compound & symmetry & functional & remark & total magnetic moment per atom [μB/atom] \\
\hline
nickel monocarbide & No. 164 & r2SCAN+rVV10 & the magnetic order is undecided & 0.36 \\